Calculated properties

When WBSeS2 (R3m) is calculated with HSE06+D3, the ΔHf is -0.64 eV per atom.
When 1T-CrS2 is calculated with r2SCAN+rVV10, the ΔHf is -0.76 eV per atom.
We ran r2SCAN+U+rVV10 on Mn3(SeO3)4 (P-1) and found that its ΔHf is -1.29 eV per atom.
We ran r²SCAN on HfTl2O3 (P21/m) and found that its magnetic moment is 0.00 μ_B/atom.